Crystal, Space group, Theory, Remark, Debye characteristic temperature from elastic data [K]
Sr2PdPtGe6, No. 38, DFT (PBEsol), -, 253.4
LuGaO3, No. 74, DFT (PBEsol), -, 371.8
NbPd2Al, No. 123, HISS, -, 382.7
Sc2MoO6, No. 121, DFT (PBEsol), -, 519.6
AlIn3O4F4, P3m1, DFT (PBEsol), -, 365.0
HgAlSI, P3m1, DFT (LDA), -, 171.1
Mg3GeO, Imma, MACE-MPA-0 (machine-learned potential), doubtful, 486.7
Lu6P3TeSe2, No. 12, DFT (PBEsol), -, 298.0
HgSbAs, No. 156, rev-vdW-DF2, -, 142.4
TiRh2Pd, No. 123, hybrid DFT (HSE06), -, 480.3
Zr2NbTiSi4, No. 6, DFT (PBEsol), -, 556.1
AgZn2InSe4, No. 121, DFT (PBEsol), -, 218.8
LaPdZn2Al, Imm2, hybrid DFT (HSE06), -, 238.7
AlTlSb2, No. 122, hybrid DFT (HSE06), -, 214.0
LaPd2Pt2Ag, No. 44, DFT (PBEsol), -, 273.9
SrPtWO6, No. 149, DFT (LDA), -, 320.7